Computed values

tetragonal Co2BaGeP in I4mm by r²SCAN => width of hyperbolic range 0.00 eV, mean interband ε2 from 800 to 2500 nm 23
monoclinic MnBiCa2O6 in P21/m by r2SCAN+U => field gradient Vzz (Bi) -22.3 ×10²¹ V/m², field gradient's asymmetry (Bi) 0.45, quadrupole coupling size (Bi) 227 MHz, highest NQR line (Bi) 37.3 MHz, field gradient Vzz (Mn) -2.48 ×10²¹ V/m², field gradient's asymmetry (Mn) 0.57
orthorhombic Rh5TaZr6 in Immm by r²SCAN => field gradient Vzz (Ta) 1.12 ×10²¹ V/m², field gradient's asymmetry (Ta) 0.60, quadrupole coupling size (Ta) 86.1 MHz, highest NQR line (Ta) 17.8 MHz
LaAgSi in Immm by r²SCAN => colour CIELAB (L*) 75, colour CIELAB (a*) -6, colour CIELAB (b*) 6, colour CIELAB (C*) 9
Hf5Ru6Ga in Immm by r²SCAN => states at Fermi level with spin-orbit coupling 0.21 per eV per atom
orthorhombic AuSrAs2 in Cmcm by r²SCAN => states at the Fermi level 0.39 per eV per atom
monoclinic BiAl2Pd8 in Cm by r²SCAN => quadrupole coupling size (Bi) 79.8 MHz, highest NQR line (Bi) 12.6 MHz
monoclinic Pd7Sr3Sb2 in P2/m by r²SCAN => mean Bader charge (Sr) 1.41 e, mean Bader charge (Pd) -0.65 e, mean Bader charge (Sb) 0.17 e
Ti4TaPd3 in Pmmm by r²SCAN => net moment 0.00 μB per atom
monoclinic ZrCaGe2O7 in C2 by r2SCAN shifted to the HSE06 gap => refractive index at long wavelengths 1.79, electronic permittivity 3.22, refractive index at 589 nm 1.82, birefringence at long wavelengths 0.036, birefringence at 589 nm 0.037, Abbe number 47
tetragonal FeKCl2F in P4/mmm by HSE => calculated band gap 4.11 eV
tetragonal BiLaOSe2 in P4/nmm by r2SCAN+rVV10 => electrons per atom (filled shells, Bi 6p) 2.1, band centre from the valence band top (filled shells, Bi 6p) -3.16 eV, electrons per atom (filled shells, O 2p) 4.7, band centre from the valence band top (filled shells, O 2p) -2.37 eV, electrons per atom (filled shells, Se 4p) 4.6, band centre from the valence band top (filled shells, Se 4p) -1.79 eV
monoclinic Bi8AuPt2 in C2/m by r2SCAN+rVV10 => states at the Fermi level 0.46 per eV per atom
Hf3Zr2Bi2 in C2/m by r²SCAN => quadrupole coupling size (Bi) 225 MHz, highest NQR line (Bi) 36.7 MHz
orthorhombic Pd2CuS4 in Cmmm by HSE => calculated band gap 0.00 eV
Ta2V3Cu in P63/mmc by r²SCAN => colour CIELAB (L*) 80, colour CIELAB (a*) -3, colour CIELAB (b*) 3, colour CIELAB (C*) 4